{"formula": "ScZr₂N₃", "sg": "Immm", "xc": "HSE06", "remark": "doubtful: it includes the strain energy of another functional's geometry", "E_f [eV/atom]": -2.0}
{"formula": "LaScGa₂", "sg": "P4/mmm", "case": "+1% uniaxial strain along [001], other dimensions held", "xc": "HISS", "calculated bandgap [eV]": 0.0}
{"formula": "GeTiO₄", "sg": "Cc", "case": "+2% biaxial strain in the (100) plane, other dimensions held", "xc": "PBEsol", "remark": "without LO-TO splitting", "highest phonon wavenumber at q = 0 (without LO–TO splitting) [cm-1]": 1003}
{"formula": "In3TeS2", "sg": "C2/m", "xc": "r²SCAN+rVV10", "atomic volume [Å³ per atom]": 30}
{"formula": "Zr₂PtPd", "sg": "Cmmm", "case": "on the lattice of Ti2PtPd", "xc": "optB88-vdW", "DOS within ~0.2 eV of EF [states/eV per atom]": 0.750, "mean Fermi speed [10⁵ m/s]": 5.805}
{"formula": "LaCo₂In₂B", "sg": "P4/mmm", "xc": "HSE06", "remark": "doubtful; without LO-TO splitting", "highest phonon wavenumber at q = 0 (without LO–TO splitting) [cm-1]": 436}
{"formula": "orthorhombic SiS2", "sg": "Ibam", "case": "-1.5% uniaxial strain along [010]", "xc": "DD-PBE0", "calculated bandgap [eV]": 4.5}
{"formula": "Sc2ZnGa", "sg": "P4/mmm", "xc": "PBEsol", "Debye temperature (elastic) [K]": 384.7}
{"formula": "MoTa₃", "sg": "Immm", "case": "at 8 GPa", "xc": "HSE06", "lowest ω_opt(Γ) (< 0 if imaginary) [cm-1]": 139.1}
{"formula": "Cd₂SnZn₂Te₅", "sg": "Imm2", "xc": "r²SCAN+SOC", "calculated bandgap [eV]": 1.0}
{"formula": "Pd3SnSe5", "sg": "R3", "xc": "PBEsol", "elastic stiffness constant C33 [GPa]": 96.08, "elastic stiffness constant C44 [GPa]": 32.05, "Voigt-Reuss-Hill Poisson ratio ν_VRH": 0.351, "polycrystalline longitudinal sound velocity [km/s]": 3.716, "isotropic aggregate VS [km/s]": 1.781, "Debye temperature (elastic) [K]": 220.9}
{"formula": "KTiO₃", "sg": "C2/m", "case": "on the lattice of KHfO3", "xc": "HSEsol+SOC", "remark": "without LO-TO splitting", "highest phonon wavenumber at q = 0 (without LO–TO splitting) [cm-1]": 930}
{"formula": "Sc3As2S", "sg": "P-3m1", "xc": "mBEEF", "E_f [eV/atom]": -1.7}
{"formula": "HgO", "sg": "P3221", "case": "+4.5% biaxial strain in the (11-20) plane, other dimensions held", "xc": "HSE06+D3(BJ)", "lowest ω_opt(Γ) (< 0 if imaginary) [cm-1]": 29.81}
{"formula": "Pb2AsI", "sg": "R-3m", "xc": "OFR2", "E_f [eV/atom]": -0.4}
{"formula": "HfPt₂Se₅Te", "sg": "Cm", "xc": "optB88-vdW", "E_f [eV/atom]": -0.6}
{"formula": "LaPd2Sn", "sg": "R-3m", "xc": "SCAN+rVV10", "atomic volume [Å³ per atom]": 22}
{"formula": "BaAuZn2Ga", "sg": "I4mm", "xc": "LDA", "DOS within ~0.2 eV of EF [states/eV per atom]": 0.556}
{"formula": "ZrNbV₄", "sg": "F4̄3m", "xc": "HSE12s", "DOS within ~0.2 eV of EF [states/eV per atom]": 1.452}
{"formula": "zinc-blende BeSe", "sg": "F-43m", "case": "-2.4% biaxial strain in the (111) plane", "xc": "GW (G0W0@HSE06)", "calculated bandgap [eV]": 3.9, "observed": "unstrained BeSe (F-43m): band gap 4.0 eV"}
{"formula": "ordered Ta₀.₅Nb₀.₅W", "sg": "Pm", "case": "on the lattice of TaW2Mo", "xc": "r²SCAN+SOC", "DOS within ~0.2 eV of EF [states/eV per atom]": 0.694, "mean Fermi speed [10⁵ m/s]": 5.727}
{"formula": "Nb₃Au₂", "sg": "I4/mmm", "case": "-2.4% biaxial strain in the (001) plane", "xc": "MACE-MPA-0 (machine-learned potential)", "strain-induced change in total energy [meV/atom]": 15.24, "average in-plane stress (σxx + σyy)/2 (tensile > 0) [GPa]": -5.072}
{"formula": "Ag₂LaPtGa", "sg": "I4mm", "case": "on the lattice of Mg2LaPtGa", "xc": "PBEsol", "resistivity ρ at 300 K [uOhm cm]": 25}
{"formula": "Cs2La2ZnCdTe6", "sg": "Amm2", "xc": "PBEsol", "remark": "without LO-TO splitting", "highest phonon wavenumber at q = 0 (without LO–TO splitting) [cm-1]": 181}